Calculated properties

the gas-phase reaction AuCl(NMe3) → AuCl + NMe3 by a collision-limit estimate on ωB97M-V//PBE0-D3(BJ) (remark: not checked against measurements) => log10 of the upper-bound first-order rate constant (s⁻¹) in the high-pressure limit at 200 °C -3.2, log10 of the upper-bound first-order rate constant (s⁻¹) in the high-pressure limit at 300 °C 0.5, log10 of the upper-bound first-order rate constant (s⁻¹) in the high-pressure limit at 400 °C 3.1
the gas-phase reaction NbCl4(NHMe) → NbCl4 + NHMe by a collision-limit estimate on r2SCAN-D4//PBE0-D3(BJ) (remark: not checked against measurements) => log10 of the upper-bound first-order rate constant (s⁻¹) in the high-pressure limit at 200 °C -9.1, log10 of the upper-bound first-order rate constant (s⁻¹) in the high-pressure limit at 300 °C -4.3, log10 of the upper-bound first-order rate constant (s⁻¹) in the high-pressure limit at 400 °C -0.8
the gas-phase reaction AlMe2Cl(SMe2) → AlMe2Cl + Me2S by a collision-limit estimate on r2SCAN-D4//PBE0-D3(BJ) (remark: not checked against measurements) => log10 of the upper-bound first-order rate constant (s⁻¹) in the high-pressure limit at 200 °C 8.5, log10 of the upper-bound first-order rate constant (s⁻¹) in the high-pressure limit at 300 °C 10.2, log10 of the upper-bound first-order rate constant (s⁻¹) in the high-pressure limit at 400 °C 11.4
gas-phase reaction SnH2F2 → SnH2F + F by a collision-limit estimate on PBE0-D3(BJ) (remark: not checked against measurements) => log10 of the upper-bound first-order rate constant (s⁻¹) in the high-pressure limit at 200 °C -35.5, log10 of the upper-bound first-order rate constant (s⁻¹) in the high-pressure limit at 300 °C -26.3, log10 of the upper-bound first-order rate constant (s⁻¹) in the high-pressure limit at 400 °C -19.8
the gas-phase reaction AlCl2(OPh) → AlCl2 + OPh by a collision-limit estimate on ωB97M-V//PBE0-D3(BJ) (remark: not checked against measurements) => log10 of the upper-bound first-order rate constant (s⁻¹) in the high-pressure limit at 200 °C -25.9, log10 of the upper-bound first-order rate constant (s⁻¹) in the high-pressure limit at 300 °C -18.0, log10 of the upper-bound first-order rate constant (s⁻¹) in the high-pressure limit at 400 °C -12.5
gas-phase reaction ScCp2I → ScCp2 + I by a collision-limit estimate on ωB97M(2)//PBE0-D3(BJ) (remark: not checked against measurements) => log10 of the upper-bound first-order rate constant (s⁻¹) in the high-pressure limit at 200 °C -23.4, log10 of the upper-bound first-order rate constant (s⁻¹) in the high-pressure limit at 300 °C -16.4, log10 of the upper-bound first-order rate constant (s⁻¹) in the high-pressure limit at 400 °C -11.5
gas-phase reaction GeCl2(NHMe2) → GeCl2 + HNMe2 by a collision-limit estimate on ωB97M-V//PBE0-D3(BJ) (remark: not checked against measurements) => log10 of the upper-bound first-order rate constant (s⁻¹) in the high-pressure limit at 200 °C 6.3, log10 of the upper-bound first-order rate constant (s⁻¹) in the high-pressure limit at 300 °C 8.4, log10 of the upper-bound first-order rate constant (s⁻¹) in the high-pressure limit at 400 °C 9.9
gas-phase reaction [La(OEt)3]2 → 2 La(OEt)3 by a collision-limit estimate on ωB97M-V//PBE0-D3(BJ) (remark: not checked against measurements) => log10 of the upper-bound first-order rate constant (s⁻¹) in the high-pressure limit at 200 °C -2.6, log10 of the upper-bound first-order rate constant (s⁻¹) in the high-pressure limit at 300 °C 1.8, log10 of the upper-bound first-order rate constant (s⁻¹) in the high-pressure limit at 400 °C 4.8